Simulation summary

HSE gives the (11-20) surface of InVSe2 in P-6m2 (4.9 Å film) (remark: doubtful) an electron affinity of 4.83 eV. optB86b-vdW predicts that the (100) surface of RuRh2Pt in I4/mmm (9.5 Å film) has a density of states within about 0.2 eV of the Fermi level of 1.382 states/eV per atom. PET-OMat-S (machine-learned potential) predicts that tetragonal Mg7PbS4Se2Te2 in I4mm has a volume of 22.2 Å³ per atom. GGA-PBEsol gives a neutral gold antisite on the platinum site in hexagonal PtAu in P63/mmc (Pt-rich environment, 48 atoms per supercell) a formation energy of -0.12 eV. r²SCAN predicts that the (010) orthorhombic TiCoP surface in Pnma (7.0 Å thick film) has a surface energy of 2.83 J/m². HISS gives monoclinic Na3ScF6 in P21/c a theoretical smallest direct gap of 10.40 eV. r²SCAN+D3(BJ) predicts that tetragonal Mg2ZnCdTe4 in I-4 has a theoretical band gap of 2.23 eV. PET-OMat-S (machine-learned potential) gives a substitutional rhodium dopant (site 2 of 2) in Ge-III (1/24 substitution) a substitution energy of 0.56 eV. HSE predicts that Ru3Ge in P63/mmc has a formation energy of 0.10 eV per atom. HSE predicts that Al4Co4Ni4CuAg3 in Immm (remark: doubtful: it relaxed to a cell whose proportions differ from the given one's by over 8%) has a theoretical band gap of 0.00 eV. GGA-PBEsol predicts that orthorhombic SrCo5P2 in Immm has a density of states within about 0.4 eV of the Fermi level of 1.166 states/eV per atom, a shear modulus (Hill average) of 92.16 GPa, a Young's modulus (Hill average) of 232.4 GPa, a highest zone-centre vibration of the computed cell of 457.8 cm⁻¹, a Poisson's ratio (Hill average) of 0.261 and a longitudinal speed of sound in a polycrystal of 6.266 km/s. HISS gives the (100) tetragonal Pt4Cu3 surface in I4/mmm (6.8 Å thick film) a work function of 4.78 eV. rMS-RPBEl predicts that trigonal Y3AuAl3Si2 in P31m has a density of states within about 0.4 eV of the Fermi level of 0.435 states/eV per atom. N12 predicts that phosphorus incorporated on the selenium sublattice (site 3 of 3) in monoclinic Cd2Hg3Se3Te2 in Cm (1/9 substitution) has a substitution energy of 1.33 eV. GGA-PBEsol predicts that ZrCrGe in P-62m has a volume of 16.0 Å³ per atom. PET-OMat-S (machine-learned potential) gives SrPd2ZnAl in I-4m2 a lowest optical phonon at the zone centre (negative if imaginary) of 82.99 cm⁻¹. LDA predicts that hexagonal SrIn5 in P6/mmm has a density of states within about 0.2 eV of the Fermi level of 0.482 states/eV per atom. r²SCAN gives a neutral nickel monovacancy in monoclinic Ac2MnNiO6 in C2/m (40-atom cell, μi = μi(pure element)) a formation energy of 3.79 eV. PBEsol+DMFT gives neutral hydrogen in an interstitial position in tetragonal YCoSb2 in P4/nmm (32 atoms per supercell) a largest lasting moment of a d shell in the paramagnet of 0.554 μB and a largest instantaneous moment of a d shell of 1.433 μB. r²SCAN gives antimony incorporated on the silicon sublattice in trigonal Y3Ag3Si2Ge in P31m (1/6 substitution) a substitution energy of -0.24 eV. r²SCAN predicts that the (100) surface of Rb2ZnAsH in P21/m (13.4 Å film) has an electron affinity of 0.59 eV. r²SCAN+D3(BJ) predicts that the (001) cubic CsBH4 surface in F-43m (7.2 Å thick film) has an ionization energy of 6.68 eV. HSE gives niobium incorporated on the indium sublattice in orthorhombic InS (1/16 substitution) (remark: doubtful) a theoretical gap between filled and empty levels of 0.000 eV, a net spin moment of the cell of 1.997 μB and a largest spin moment on one atom of 1.234 μB. r²SCAN predicts that hexagonal CoNiCu2 in P-6m2 has a density of states within about 0.4 eV of the Fermi level of 0.766 states/eV per atom, a spin polarisation near the Fermi level of -42.34 % and a largest spin moment on one atom of 1.936 μB. HSEsol+SOC gives LaYPS in R3m a density of states within about 0.2 eV of the Fermi level of 0.291 states/eV per atom and a mean Fermi velocity of 8.078 10⁵ m/s. r²SCAN predicts that neutral hydrogen in an interstitial position in tetragonal ordered PbSe0.75Te0.25 in I4/mmm (40 atoms per supercell) has a largest shift of a host atom of 0.402 Å. r²SCAN gives Si substituting for As in Ra2HgAs2 in P4/mbm (1 in 12) a lattice constant a of 8.657 Å, a lattice constant c of 4.644 Å, a mean distance from the doped site to its nearest neighbour of 2.341 Å and a change in volume per atom of 0.528 %. r²SCAN+SOC gives tetragonal MgAg2Sn in P4/mmm a density of states within about 0.4 eV of the Fermi level of 0.281 states/eV per atom. HSE predicts that trigonal GaGeO3 in P-31m has a lattice constant a of 4.962 Å, a lattice constant c of 5.852 Å, a density of 5.066 g/cm³, a mean distance to the nearest neighbour of 1.820 Å and a mean distance from Ge to its 3 nearest neighbours of 1.781 Å. r²SCAN gives orthorhombic NbFeP in Pnma a bulk modulus of 265 GPa. r²SCAN+rVV10 predicts that zirconium incorporated on the calcium sublattice in scheelite-type CaMoO4 in I41/a (1/4 substitution) (remark: doubtful: the result may have an error that comes from the set-up or the analysis) has a largest spin moment on one atom of 0.479 μB. GGA-PBEsol predicts that a (110)-oriented film of Sc3RuAg2 (thickness ≈ 9 Å, indices referred to the ordered cell, Mg substituted for the outermost Ag) has a mean distance to the nearest neighbour of 2.771 Å, a height between the outermost atoms of 7.671 Å and a distance from a replaced site to the nearest atom of the rest of the film of 2.984 Å.